DFT results

| Crystal | Symmetry | Case | Functional | Remark | Result |
|---|---|---|---|---|---|
| ZrHfO$_4$ | #7 | F$_{\mathrm{O}}$-Ti$_{\mathrm{Hf}}$, an ordered alloy | r2SCAN | - | (+2/+1) CTL above the VBM -0.10 eV; (+1/0) CTL above the VBM 2.98 eV; (0/-1) CTL above the VBM 3.99 eV |
| CaCdSn2Se4 | P2/m | Dy on Ca's site | r2SCAN+rVV10 with HSE06 band edges | 4f levels left out | (+1/0) CTL above the VBM 0.27 eV; (+1/0) CTL below the CBM 0.00 eV |
| In$_2$Bi$_4$S$_9$ | #165 | point defect V$_{\mathrm{S}}$, site 6f at 0.28 0 0.25 | HSE06 | further charges may be stable | (+2/0) CTL above the VBM 1.07 eV; (+2/0) CTL below the CBM 0.18 eV |
| SnPbTe$_2$ | #160 | point defect Bi$_{\mathrm{Pb}}$ | r2SCAN+rVV10 with HSE06 band edges | further charges may be stable | (+1/-1) CTL above the VBM 0.09 eV; (+1/-1) CTL below the CBM 0.43 eV |
| BN | F-43m | C on B's site next to O on N's site | r2SCAN | - | (+2/+1) CTL above the VBM 1.24 eV; (+1/0) CTL above the VBM 3.66 eV; (0/-1) CTL above the VBM 4.91 eV |
| ScVO$_8$Se$_2$ | #14 | vanadium interstitial | HSE06 | - | (+5/+4) CTL above the VBM 0.12 eV; (+5/+4) CTL below the CBM 3.84 eV; (+4/+2) CTL above the VBM 0.91 eV; (+4/+2) CTL below the CBM 3.05 eV; (+2/-1) CTL above the VBM 2.59 eV; (+2/-1) CTL below the CBM 1.37 eV |
| Sb$_2$S$_3$ | #12 | point defect Sn$_{\mathrm{Sb}}$, site 4i at 0.13 0 0.49 | r2SCAN+rVV10 with HSE06 band edges | - | (+1/-1) CTL above the VBM 0.67 eV; (+1/-1) CTL below the CBM 0.94 eV |
| zincblende BAs | - | Si$_{\mathrm{B}}$-Si$_{\mathrm{B}}$ | HSE06 | - | (+2/+1) CTL above the VBM 1.45 eV; (+2/+1) CTL below the CBM 0.38 eV; (+1/0) CTL above the VBM 1.48 eV; (+1/0) CTL below the CBM 0.34 eV |
| HfEr$_2$S$_5$ | #62 | point defect Cl$_{\mathrm{S}}$, site 8d at 0.1 0.04 0.66 | r2SCAN with HSE06 band edges | 4f levels left out | (+1/0) CTL above the VBM 2.05 eV; (+1/0) CTL below the CBM 0.03 eV |
| Zn$_3$CdS$_4$ | #215 | point defect Li$_{\mathrm{Zn}}$ | HSE06 | further charges may be stable | (+1/-1) CTL above the VBM 0.18 eV; (+1/-1) CTL below the CBM 2.76 eV |
| Mg$_2$Na$_{14}$Te$_9$ | #147 | point defect Te$_{\mathrm{i}}$ | HSE06 | - | (+2/0) CTL above the VBM 0.61 eV; (+2/0) CTL below the CBM 2.42 eV; (0/-1) CTL above the VBM 2.21 eV; (0/-1) CTL below the CBM 0.82 eV; (-1/-2) CTL above the VBM 2.41 eV; (-1/-2) CTL below the CBM 0.61 eV |
| Y4GeO8 | Pnma | Ce on Y's site, site 4c at 0.02 0.25 0.03 | HSE06 | - | (+1/0) CTL above the VBM 3.07 eV; (+1/0) CTL below the CBM 1.93 eV |
| cuspidine (Ca$_4$Si$_2$O$_7$F$_2$) | - | point defect S$_{\mathrm{F}}$, site 4e at 0.43 0.51 0.6 | r2SCAN with HSE06 band edges | - | (0/-1) CTL above the VBM 2.24 eV; (0/-1) CTL below the CBM 4.21 eV |
| MgCa$_2$As$_2$ | #36 | point defect Ca$_{\mathrm{i}}$ | HSE06 | - | (+2/+1) CTL above the VBM 1.81 eV; (+2/+1) CTL below the CBM 0.09 eV; (+1/0) CTL above the VBM 1.87 eV; (+1/0) CTL below the CBM 0.02 eV |
| monoclinic ZrO$_2$ | - | Hf$_{\mathrm{Zr}}$-Ta$_{\mathrm{Zr}}$ | r2SCAN | - | (+1/0) CTL above the VBM 3.88 eV |
| monoclinic Y2O3 | C2/m | Ca on Y's site, site 4i at 0.19 0 0.14 | r2SCAN with HSE06 band edges | - | (0/-1) CTL above the VBM 0.84 eV; (0/-1) CTL below the CBM 4.77 eV |